Simulation summary

According to PBEsol, interstitial Mg in zinc-blende AlP (F-43m) (charge +2) has a distance from Mg to P (the 4 nearest P) of 2.42 Å, a stretching force constant between Mg and P (the 4 nearest P) of 5.2 eV/Å², a distance from Mg to Al (the 6 nearest Al) of 2.87 Å and a stretching force constant between Mg and Al (the 6 nearest Al) of 2.3 eV/Å².